{"compound": "triclinic Cu4As4ClF19", "space_group": "P1, No. 1", "method": "DFT (LDA)", "remark": "not the ground state", "maximum local spin moment [μB]": 0.000}
{"compound": "alpha-trisilicon tetranitride", "system": "Na on the Si site (Na(Si)) (site 2 of 2), 1 in 24", "method": "DFT (r2SCAN)", "maximum local spin moment [μB]": 0.524}